amorphous GaZnO_x (Ga/Zn = 1/2), O atom (bonded to 1 Ga and 3 Zn; 2.89 Å from the defect) at interstitial H (charge -1; as H on metal; nearest metals Zn at 1.7 Å, Zn at 1.7 Å, Zn at 2.8 Å, Ga at 2.8 Å and Zn at 3.1 Å)
functional: r²SCAN
remark: such values missed their lab check; a learned potential made the glass; usually not the lowest form at this charge
¹⁷O NMR quadrupolar coupling parameter C_Q: 3.42 MHz
electric field gradient asymmetry parameter: 0.61

wurtzite Al0.67Sc0.33N with Y on 8.33% of the cation sites, (0001) film at +3% biaxial strain, one quasi-random Al28Sc16Y4N48 cell
functional: LDA
remark: not checked against measurements
a-axis lattice constant: 3.409 Å
unit-cell edge c: 4.652 Å

hydroxylated m-HfO2(-111) (2.3 terminal OH and 2.3 μ-OH per nm²), band of the bend of OH bonded to two Hf (the 5th highest in wavenumber of 5 such; one mode per cell) at the reacting site after the step O-H* + HfI4 → O-HfI3* + HI, 1.3 nm² per periodic cell
functional: r2SCAN+rVV10
remark: not checked against measurements; the product may have lower forms
infrared band strength per cell for out-of-plane polarisation: 2.7 km/mol

Si-doped monoclinic HfO2 (P21/c) with 6.25% of cation sites doped and uncompensated O vacancies on 1.56% of O sites, cell and ions relaxed to zero stress, single Hf30Si2O63 SQS cell
functional: LDA
remark: not checked against measurements
average clamped static dielectric constant: 17.7
average ion-clamped dielectric constant ε∞: 5.00
lowest principal low-frequency permittivity at constant strain, electronic plus ionic: 15.1
intermediate principal clamped static permittivity ε^S: 18.0
highest principal static relative permittivity at constant strain: 20.0

gas-phase reaction MgClBr⁻ → MgCl + Br⁻
functional: ωB97M-V//ωB97X-D3(BJ)
remark: not checked against measurements
dissociation energy at 0 K: 1.88 eV

MgO (space group Fm-3m), N(O)-V(Mg) complex, charge -2, spin 1/2, about C4v symmetry, nucleus: O with 6 Mg at 2.09 to 2.18 Å, 2.96 Å from the atom with the most spin, mean of 4 alike
functional: PBEsol on HSE06 geometries
¹⁷O isotropic hyperfine coupling constant: -3.97 MHz
anisotropic part b of the ¹⁷O hyperfine interaction (A∥ = a_iso + 2b): -3.42 MHz
CQ(¹⁷O): -0.08 MHz
Voronoi atomic spin population ρ: 0.019 electrons

second transition state for Si–O bond cleavage in Si(OH)3-OSiH3 (SiO2 cluster model) by H2SO4 in aqueous solution, 3 further explicit waters, etchant at 1 mol/L, its parts already together, associative path; at this point: Si-O breaks
functional: B3LYP-D4/C-PCM
internuclear distance of the scissile Si–O bond to the leaving group: 2.323 Å
abs(ν_imag): 115 cm^-1

TiN/o-Hf0.5Zr0.5O2/TiN stack in short circuit ((001)-oriented Pca2_1 film, Ti-terminated (111) electrodes), thickness: 6 cation planes, alloy: ordered, electrodes: TiN (B1) strained to the film, model: abrupt single-domain, P reference: cubic fluorite
functional: TASK on r2SCAN+rVV10 geometries
remark: the same calculation in HSE06 missed its lab check; the film is so thin that its interfaces distort its middle; the film became distorted at an interface
EC − EF at the interface that the polarisation points away from: 1.01 eV
electron SBH at the interface on the head side of the polarization vector: 0.59 eV
p-type SBH (polarization away from the interface): 4.24 eV
p-type Schottky barrier with polarisation pointing towards the interface: 4.66 eV

F replacing O at the 180° (100) DW in tetragonal-phase PbTiO3, SrTiO3-clamped a and b axes, net charge +1 on the defect, crystal coordinates (0.5, 0.5, 0) in the non-polar parent cell, defect density on the wall 1 per 65 Å², wall moving as a whole flat front
functional: r2SCAN+rVV10
remark: not checked against measurements; uncorrected for its images' field, which can attract the wall
Ea for the wall step through the defect, easier direction: 0.159 eV
activation energy for the domain wall to step through the defect (harder direction): 0.160 eV
overall barrier to wall passage through the defect, lower-barrier direction: 0.477 eV
overall energy barrier for the domain wall to pass the defect, harder direction: 0.478 eV

NH2/NH-terminated β-Si3N4(0001) (6.0 NH2 nm⁻², 6.0 NH nm⁻²), band of the N-H stretch of hydrogen-bonded NH2 bonded to two Si (the higher in wavenumber of 2 such; one mode per cell) at the reacting site before the step N-MoF5* + NH3 → N-MoF4(NH2)* + HF (earlier: MoF6 binds at N-H and loses F as HF; one surface proton had also moved), 1.5 nm² per periodic cell
functional: GGA-PBEsol
remark: not checked against measurements; rough, from few k-points
IR intensity per cell summed over both in-plane directions: 920 km/mol

low-density non-crystalline InGaZnO4 (mass density 5.24 g/cm³), O atom (bonded to 2 In, 1 Ga and 1 Zn; 3.18 Å from the defect) at an O vacancy (charge 0; the missing O was bonded to 2 In and 2 Zn; nearest metals In at 1.7 Å, Zn at 1.9 Å, In at 2.1 Å, Zn at 2.1 Å and Ga at 3.4 Å)
functional: LAK on r2SCAN geometries
remark: such values missed their lab check; a learned potential made the glass
¹⁷O NMR quadrupolar coupling parameter C_Q: -2.71 MHz

Pt_6 cluster adsorbed on W(110), lowest-lying isomer found, unreacted with the support
functional: GGA-PBEsol
remark: the same calculation in r2SCAN+rVV10 missed its lab check; the program warned about an electronic state
average binding energy per atom of the supported cluster, free-atom reference (positive = bound): 7.31 eV